Calculated properties

We ran PET-OMat-S (machine-learned potential) on a neutral N interstitial in VPdNi4 in F-43m (24-atom cell, from the pure elements) and found that its formation enthalpy is 0.65 eV.

When a (11-20)-oriented surface of Ga<sub>2</sub>MoTa<sub>3</sub>C<sub>2</sub> in P3m1, trigonal (film 4.6 angstroms in thickness) is calculated with PBEsol, the vacuum work function is 3.87 eV.

We ran HSE06 on the (110) surface of HfH2Se2 in C2/m (13.2 Å film) and found that its computed VBM–CBM gap is 1.85 eV.

When P substituting for B in Ru<sub>7</sub>B<sub>3</sub> in P6<sub>3</sub>mc, hexagonal (1 of 12 replaced) is calculated with r2SCAN, the density of states within about 0.4 eV of the Fermi energy is 0.843 states/eV per atom.

When the (110) surface of Mn2FeAl3 in P4/mmm (4.0 Å film) is calculated with r2SCAN, the density of states within about 0.2 eV of the Fermi energy is 0.707 states/eV per atom, the spin polarization ratio near the Fermi energy is -45.39 % and the highest spin moment of any atom is 3.452 Bohr magnetons.

When a (010)-oriented surface of Ni<sub>2</sub>Pd<sub>4</sub>Ge<sub>2</sub>Si in Amm2, orthorhombic (film 21.7 angstroms in thickness) is calculated with HSE06, the vacuum work function is 4.58 eV.

We ran HSE06 on a (110)-oriented surface of CoSc<sub>2</sub>Mg in P4/mmm, tetragonal (film 6.6 angstroms in thickness) (remark: doubtful) and found that its density of states within about 0.2 eV of the Fermi energy is 0.423 states/eV per atom.

We ran HSE06 on a (100)-oriented surface of ordered InAs<sub>0.4</sub>Sb<sub>0.6</sub> in C2/m, monoclinic (film 11.9 angstroms in thickness) and found that its vacuum work function is 4.39 eV.

When Zn substituting for Mg (site 2 of 3) in ordered BaMg<sub>2</sub>In<sub>0.5</sub>Ga<sub>1.5</sub> in P-4m2, tetragonal (1 of 16 replaced) is calculated with r2SCAN, the density of states within about 0.4 eV of the Fermi energy is 0.566 states/eV per atom.

We ran r2SCAN on W substituting for Ni in NiSi2 in Fm-3m (1 in 16) (remark: doubtful) and found that its density of states within about 0.4 eV of the Fermi energy is 0.275 states/eV per atom.

When the (100) surface of Pb5SSe2Te2 in Imm2 (8.8 Å film) is calculated with r2SCAN, the E<sub>surf</sub> is 0.27 J/m^2.

We ran PBEsol on Ni<sub>4</sub>ZrTi<sub>2</sub>Si<sub>4</sub> in Immm, orthorhombic and found that its computed VBM–CBM gap is 0.00 eV.

When a neutral Sc-on-La antisite defect in ScY<sub>3</sub>La<sub>3</sub>Se<sub>8</sub> in R-3m, rhombohedral (cell size N<sub>atoms</sub> = 30) is calculated with PBEsol, the density of states within about 0.4 eV of the Fermi energy is 0.522 states/eV per atom.

When Hf substituting for Zr (site 2 of 2) in Zr<sub>3</sub>Sr<sub>2</sub>O<sub>8</sub> in C2/m, monoclinic (1 of 6 replaced) is calculated with MACE-MPA-0 (machine-learned potential), the energy of substitution is -0.70 eV.

When PdMnSrAs<sub>2</sub> in I-4m2, tetragonal is calculated with PBEsol+DMFT, the largest lasting magnetic moment of any d shell in the paramagnetic regime is 3.334 Bohr magnetons and the highest instantaneous on-site magnetic moment of the d electrons is 3.526 Bohr magnetons.

When Zr<sub>6</sub>GeSb<sub>2</sub> in P-62m, hexagonal is calculated with PET-OMAD-S (machine-learned potential), the formation energy is -0.77 eV atom⁻¹.